Computed values

DFT-PBEsol predicts that ThSn<sub>3</sub> (space group Pm-3m) (in the unit cell of ThRh<sub>3</sub>) has a frequency of the lowest Γ-point optical mode (negative values denote imaginary frequencies) of 164.0 cm^-1. SevenNet-0+D3(BJ) (machine-learned potential) predicts that Cu2V4O11 (space group C2/m) has a frequency of the lowest Γ-point optical mode (negative values denote imaginary frequencies) of -25.65 cm^-1. MACE-MPA-0 (machine-learned potential) gives InAlO3 (space group R3m) a frequency of the lowest Γ-point optical mode (negative values denote imaginary frequencies) of 175.8 cm^-1. PET-MAD-S 1.6 (machine-learned potential) gives Y<sub>2</sub>PF<sub>3</sub> (space group Cmmm) (P = 2 GPa) a frequency of the lowest Γ-point optical mode (negative values denote imaginary frequencies) of -37.94 cm^-1. MACE-MPA-0 (machine-learned potential) predicts that AuPb<sub>4</sub> (space group Ccce) has a frequency of the lowest Γ-point optical mode (negative values denote imaginary frequencies) of 17.23 cm^-1. rev-vdW-DF2 predicts that WAl (space group Cmmm) has a frequency of the lowest Γ-point optical mode (negative values denote imaginary frequencies) of 27.70 cm^-1. SevenNet-0 (machine-learned potential) gives K3NaW2O6 (space group P-3) a frequency of the lowest Γ-point optical mode (negative values denote imaginary frequencies) of 28.06 cm^-1. PET-OMAD-S (machine-learned potential) predicts that rock-salt ScN (space group Fm-3m) (+1.5% [001]/[110] shear strain) has a frequency of the lowest Γ-point optical mode (negative values denote imaginary frequencies) of 338.5 cm^-1.